Calculated properties

| compound | case | method | remark | ¹⁷O quadrupole coupling C_Q (eQV_zz/h) [MHz] |
|---|---|---|---|---|
| low-density amorphous InGaZnO4 (4.75 g/cm³) | O atom (bonded to 3 In; 3.19 Å from the defect) at an O vacancy holding one H (charge +1; as H on metal; the missing O was bonded to 2 In and 1 Ga; nearest metals Ga at 1.8 Å, In at 2.3 Å, In at 2.7 Å, Zn at 3.2 Å and In at 3.5 Å) | LAK on r2SCAN geometries | such values missed their lab check; a learned potential made the glass | 3.71 |